| formula | space group | system | theory | remark | result |
|---|---|---|---|---|---|
| Ag2 Ge1 Hg1 Se4(001) surface | I-42m | outermost layer half a layer of Ag, subsurface 2 Se | r2SCAN+rVV10 | - | specific surface energy 0.34 J m⁻² |
| Ca1 O8 Te1 Zr2 | Cmmm | Zr monovacancy | r2SCAN with HSE06 band edges | - | zero-phonon line (ZPL) for electron capture at q = -1 2.27 eV; d_FC (electron capture, initial charge state -1) 1.40 eV; mean energy of the phonons coupled to electron capture by a center of charge -1 83 meV; lower-bound Huang-Rhys factor for capture of an electron by the defect with charge -1 16.8; classical energy barrier to non-radiative electron capture by the defect in charge state -1 0.14 eV; luminescence band maximum for radiative capture of an electron by the defect with charge -1 0.87 eV |
| F5 Sr1 Y1 | C2/c | electron trapped by its own lattice distortion | DFT (r2SCAN) | - | energy gain of the trapped state over the delocalized state 1.15 eV; level depth from the CBM (E_CBM − E) 2.73 eV; lattice deformation energy 1.58 eV; hopping activation energy E_a 0.43 eV |
| Li5 O5 Ta1 | C2/m | Li interstitial, in the growth environment that most promotes this defect | r2SCAN with HSE06 band edges | further charges may be stable | formation energy for E_F in the middle of the band gap 0.07 eV |